{"formula": "Hf2Os2Ir4B", "sg": "P4/mmm", "case": "species: Cu Si", "xc": "r2SCAN", "energy released on reaction with solid Cu [eV per Cu atom]": 0, "mass of Cu taken up in step 1 relative to initial sample mass [%]": 0.0, "negative of the energy of reaction with solid silicon [eV per Si atom]": 1.34, "mass of Si taken up in step 1 relative to initial sample mass [%]": 0.8}